DFT results

Formula, Symmetry, System, Method, Remark, Result
beta-PrZnPO, -, -, HSE06, -, "lattice contribution to the thermal conductivity at 300 K, maximum over all directions (Boltzmann transport, HSE06) 10.94 W/m-K"
Ge2SiSb3, "C2/m, #12", temperature: 300, HSE06+D3, -, "lattice contribution to the thermal conductivity at 300 K, maximum over all directions (Boltzmann transport, HSE06) 12.49 W/m-K; HSE06-BTE average κ_lat at 300 K with no isotope scattering 7.76 W/m-K; proportion of heat-carrying phonon scattering due to 4-phonon interactions at 300 K (Peierls-Boltzmann equation, HSE06 hybrid functional) 7.0 %; MFP below which phonons contribute 50% of κ_lat at 300 K (HSE06, BTE) 60.3 nm; lattice thermal conductivity κa at 300 K (Boltzmann transport, HSE06 hybrid functional) 4.50 W/m-K; phononic thermal conductivity κph parallel to the crystallographic b axis at 300 K from the BTE at the HSE06 level 12.49 W/m-K"
orthorhombic AgAlO2, -, -, HSE06, -, "lattice contribution to the thermal conductivity at 300 K, maximum over all directions (Boltzmann transport, HSE06) 2.20 W/m-K"
Zn2NI, "Pnma, #62", -, HSE06, -, "lattice contribution to the thermal conductivity at 300 K, maximum over all directions (Boltzmann transport, HSE06) 1.93 W/m-K; HSE06 gain in phonon thermal conductivity at 300 K on removing isotope scattering 8.4 %"
ZnPtO3, "R-3, #148", -, HSE06, -, "lattice contribution to the thermal conductivity at 300 K, maximum over all directions (Boltzmann transport, HSE06) 15.48 W/m-K"
ZnBeSe2, "I-42d, #122", -, HSE06, -, "lattice contribution to the thermal conductivity at 300 K, maximum over all directions (Boltzmann transport, HSE06) 18.15 W/m-K"
La2W3O12, "C2/c, #15", -, HSE06, -, "lattice contribution to the thermal conductivity at 300 K, maximum over all directions (Boltzmann transport, HSE06) 2.09 W/m-K"
Ag2CdZn3Ga2S8, "P1, #1", -, HSE06, -, "lattice contribution to the thermal conductivity at 300 K, maximum over all directions (Boltzmann transport, HSE06) 4.07 W/m-K"
ilmenite-type NaMnCl3, -, temperature: 300, HSE06, without scattering by spins, "lattice contribution to the thermal conductivity at 300 K, maximum over all directions (Boltzmann transport, HSE06) 1.24 W/m-K; HSE06-BTE average κ_lat at 300 K with no isotope scattering 1.13 W/m-K; lattice thermal conductivity κa at 300 K (Boltzmann transport, HSE06 hybrid functional) 1.24 W/m-K; phononic thermal conductivity κph parallel to the crystallographic b axis at 300 K from the BTE at the HSE06 level 1.24 W/m-K; lattice thermal conductivity along the c axis at 300 K (BTE, HSE06) 0.91 W/m-K"
MgZn2Te3, "Cc, #9", -, HSE06, -, "lattice contribution to the thermal conductivity at 300 K, maximum over all directions (Boltzmann transport, HSE06) 12.79 W/m-K"
LiAlTe2, I-42d, temperature: 300, HSE06, -, "lattice contribution to the thermal conductivity at 300 K, maximum over all directions (Boltzmann transport, HSE06) 8.84 W/m-K; HSE06-BTE average κ_lat at 300 K with no isotope scattering 7.66 W/m-K; proportion of heat-carrying phonon scattering due to 4-phonon interactions at 300 K (Peierls-Boltzmann equation, HSE06 hybrid functional) 14.5 %; MFP below which phonons contribute 50% of κ_lat at 300 K (HSE06, BTE) 139.1 nm; lattice thermal conductivity κa at 300 K (Boltzmann transport, HSE06 hybrid functional) 6.65 W/m-K; phononic thermal conductivity κph parallel to the crystallographic b axis at 300 K from the BTE at the HSE06 level 6.65 W/m-K"
Cu2GeTe2Se, "Cmc21, #36", temperature: 300, HSE06, -, "lattice contribution to the thermal conductivity at 300 K, maximum over all directions (Boltzmann transport, HSE06) 4.53 W/m-K; HSE06-BTE average κ_lat at 300 K with no isotope scattering 4.35 W/m-K; proportion of heat-carrying phonon scattering due to 4-phonon interactions at 300 K (Peierls-Boltzmann equation, HSE06 hybrid functional) 13.1 %; MFP below which phonons contribute 50% of κ_lat at 300 K (HSE06, BTE) 107.4 nm; lattice thermal conductivity κa at 300 K (Boltzmann transport, HSE06 hybrid functional) 4.25 W/m-K; phononic thermal conductivity κph parallel to the crystallographic b axis at 300 K from the BTE at the HSE06 level 4.10 W/m-K"
Ca4BiI5, "C2/m, #12", temperature: 300, HSE06, -, "lattice contribution to the thermal conductivity at 300 K, maximum over all directions (Boltzmann transport, HSE06) 1.29 W/m-K; HSE06-BTE average κ_lat at 300 K with no isotope scattering 0.80 W/m-K; proportion of heat-carrying phonon scattering due to 4-phonon interactions at 300 K (Peierls-Boltzmann equation, HSE06 hybrid functional) 17.5 %; MFP below which phonons contribute 50% of κ_lat at 300 K (HSE06, BTE) 11.9 nm; lattice thermal conductivity κa at 300 K (Boltzmann transport, HSE06 hybrid functional) 0.68 W/m-K; phononic thermal conductivity κph parallel to the crystallographic b axis at 300 K from the BTE at the HSE06 level 1.29 W/m-K"
In2Si2O7, C2/m, temperature: 300, HSE06, -, "lattice contribution to the thermal conductivity at 300 K, maximum over all directions (Boltzmann transport, HSE06) 10.63 W/m-K; HSE06-BTE average κ_lat at 300 K with no isotope scattering 9.02 W/m-K; proportion of heat-carrying phonon scattering due to 4-phonon interactions at 300 K (Peierls-Boltzmann equation, HSE06 hybrid functional) 11.2 %; MFP below which phonons contribute 50% of κ_lat at 300 K (HSE06, BTE) 49.9 nm; lattice thermal conductivity κa at 300 K (Boltzmann transport, HSE06 hybrid functional) 8.48 W/m-K; phononic thermal conductivity κph parallel to the crystallographic b axis at 300 K from the BTE at the HSE06 level 7.93 W/m-K"
alpha-B2O3, P3121, -, HSE06, -, "lattice contribution to the thermal conductivity at 300 K, maximum over all directions (Boltzmann transport, HSE06) 8.69 W/m-K"
PbS2, "P63mc, #186", temperature: 300, HSE06+D3, -, "lattice contribution to the thermal conductivity at 300 K, maximum over all directions (Boltzmann transport, HSE06) 5.38 W/m-K; HSE06-BTE average κ_lat at 300 K with no isotope scattering 4.17 W/m-K; proportion of heat-carrying phonon scattering due to 4-phonon interactions at 300 K (Peierls-Boltzmann equation, HSE06 hybrid functional) 6.0 %; MFP below which phonons contribute 50% of κ_lat at 300 K (HSE06, BTE) 25.4 nm; lattice thermal conductivity κa at 300 K (Boltzmann transport, HSE06 hybrid functional) 5.38 W/m-K; phononic thermal conductivity κph parallel to the crystallographic b axis at 300 K from the BTE at the HSE06 level 5.38 W/m-K"
Al2(CN2)3, "R-3c, #167", -, HSE06, -, "lattice contribution to the thermal conductivity at 300 K, maximum over all directions (Boltzmann transport, HSE06) 17.02 W/m-K"
SrTi4O9, "P4/n, #85", temperature: 300, HSE06, -, "lattice contribution to the thermal conductivity at 300 K, maximum over all directions (Boltzmann transport, HSE06) 6.64 W/m-K; HSE06-BTE average κ_lat at 300 K with no isotope scattering 5.36 W/m-K; proportion of heat-carrying phonon scattering due to 4-phonon interactions at 300 K (Peierls-Boltzmann equation, HSE06 hybrid functional) 5.8 %; MFP below which phonons contribute 50% of κ_lat at 300 K (HSE06, BTE) 37.8 nm; lattice thermal conductivity κa at 300 K (Boltzmann transport, HSE06 hybrid functional) 6.64 W/m-K; phononic thermal conductivity κph parallel to the crystallographic b axis at 300 K from the BTE at the HSE06 level 6.64 W/m-K"
Ca2PbSiN4, "I-42m, #121", temperature: 300, HSE06, -, "lattice contribution to the thermal conductivity at 300 K, maximum over all directions (Boltzmann transport, HSE06) 19.55 W/m-K; HSE06-BTE average κ_lat at 300 K with no isotope scattering 16.64 W/m-K; proportion of heat-carrying phonon scattering due to 4-phonon interactions at 300 K (Peierls-Boltzmann equation, HSE06 hybrid functional) 3.2 %; MFP below which phonons contribute 50% of κ_lat at 300 K (HSE06, BTE) 55.7 nm; lattice thermal conductivity κa at 300 K (Boltzmann transport, HSE06 hybrid functional) 19.55 W/m-K; phononic thermal conductivity κph parallel to the crystallographic b axis at 300 K from the BTE at the HSE06 level 19.55 W/m-K"
Ca2ZnAsN, "P21/m, #11", -, HSE06, -, "lattice contribution to the thermal conductivity at 300 K, maximum over all directions (Boltzmann transport, HSE06) 4.81 W/m-K; fraction of bulk lattice thermal conductivity retained at a grain size of 50 nm at 300 K (HSE06) 55.6 %"
stannite Cu2CdSiTe4, -, -, HSE06, -, "lattice contribution to the thermal conductivity at 300 K, maximum over all directions (Boltzmann transport, HSE06) 4.97 W/m-K; HSE06 gain in phonon thermal conductivity at 300 K on removing isotope scattering 1.7 %"
Cu2CdSnSe3S, Cm, temperature: 300, HSE06, -, "lattice contribution to the thermal conductivity at 300 K, maximum over all directions (Boltzmann transport, HSE06) 5.31 W/m-K; HSE06-BTE average κ_lat at 300 K with no isotope scattering 4.99 W/m-K; proportion of heat-carrying phonon scattering due to 4-phonon interactions at 300 K (Peierls-Boltzmann equation, HSE06 hybrid functional) 18.6 %; MFP below which phonons contribute 50% of κ_lat at 300 K (HSE06, BTE) 251.6 nm; lattice thermal conductivity κa at 300 K (Boltzmann transport, HSE06 hybrid functional) 5.24 W/m-K; phononic thermal conductivity κph parallel to the crystallographic b axis at 300 K from the BTE at the HSE06 level 5.06 W/m-K"
TmAgW2O8, "C2/m, #12", -, HSE06, -, "lattice contribution to the thermal conductivity at 300 K, maximum over all directions (Boltzmann transport, HSE06) 1.58 W/m-K"
CdP2, "Pna21, #33", -, HSE06, -, "lattice contribution to the thermal conductivity at 300 K, maximum over all directions (Boltzmann transport, HSE06) 11.13 W/m-K"